{"compound": "H–Si(111) (one H on each surface Si)", "system": "ordered monolayer of the alkene C14H28 (Si-H* + R-CH=CH2 → Si-CH2CH2R*, R = dodecyl), molecules packed at 5.21 per nm², 2 to a cell", "method": "rev-vdW-DF2", "remark": "not checked against measurements", "average reaction energy per adsorbate (uncoated surface and gas as reference, negative = favourable) [eV]": -1.70, "area-normalized reaction energy with respect to the uncoated substrate and the vapor (negative values favorable) [eV/nm²]": -8.9}
{"compound": "ZnO (P63mc) with Si on 2.08% of the Zn sites (8.8×10²⁰ cm⁻³)", "system": "periodic array of neutral dopants, at the undoped r2SCAN lattice, no spin-orbit coupling", "method": "HSE06 on r²SCAN geometries", "remark": "not checked against measurements", "E_F − E_C (undoped host with the same number of electrons in jellium) [eV]": 1.507}